First-principles data

monoclinic CuCo2AlO4 (space group C2/m, #12), (001) biaxial strain, ε = -1.5% by PBE → mean atomic volume 10.1 A^3/atom
SrPtZn (space group Ima2) by PBE → mean atomic volume 22.7 A^3/atom
Cr3NiSb4 (space group P-3m1) by PBEsol → mean atomic volume 18.7 A^3/atom
Ca4InBi (space group P4mm) by PET-MAD-S 1.6 (machine-learned potential) → mean atomic volume 33.6 A^3/atom